We ran DFT-PBE on Co2FeTe4 (C2/m) and found that its average Te-site bond length (first coordination sphere) is 2.596 Å.
We ran DFT (r2SCAN) on Bi5Sb3Te12 (Pm) and found that its average Te-site bond length (first coordination sphere) is 3.103 Å.
When ZnHg2Te3 (C2) is calculated with PBE+D3(BJ), the average Te-site bond length (first coordination sphere) is 2.717 Å.
We ran PBE+D3(BJ) on Bi4O3Te3 (C2) and found that its average Te-site bond length (first coordination sphere) is 3.059 Å.
We ran PBE+D3(BJ) on AlInTe3 (Cm) and found that its average Te-site bond length (first coordination sphere) is 2.787 Å.
We ran DFT (LDA) on gallium(III) telluride (Cc) and found that its average Te-site bond length (first coordination sphere) is 2.622 Å.
We ran DFT-PBE on Ni5Te8 (C2/m) and found that its average Te-site bond length (first coordination sphere) is 2.627 Å.
We ran DFT-PBE on ZnNa2Te2 (P2_1/c) and found that its average Te-site bond length (first coordination sphere) is 2.708 Å.
When Hg2BaSi2Te7 (Pc) is calculated with DFT-PBEsol, the average Te-site bond length (first coordination sphere) is 2.593 Å.
We ran rev-vdW-DF2 on GaAsP2Te6 (P2_1) and found that its average Te-site bond length (first coordination sphere) is 2.624 Å.
We ran DFT-PBEsol on HgMgTe10 (C2/m) and found that its average Te-site bond length (first coordination sphere) is 3.010 Å.
We ran DFT-PBE on SnPTe3 (P2_1/c) and found that its average Te-site bond length (first coordination sphere) is 2.491 Å.
When Cr2MnTe4 (C2/m) is calculated with DFT-PBEsol, the average Te-site bond length (first coordination sphere) is 2.719 Å.